Computed values

Compound  System  Method  Remark  Common logarithm of the rate constant of the back reaction in s⁻¹ per site, at 300 °C and unit coverages  log10 of the reactive sticking probability at 300 °C
the reaction SiH3OC(CH3)(CHC(CH3)(O))* → acac* + SiH3* on Ru(10-11)  acac: acetylacetonate  harmonic transition-state theory on rev-vdW-DF2  this method missed its lab check on barriers; the path may rise further; it probably has a faster way to split; only an estimate, as no saddle converged  -18.1  0.0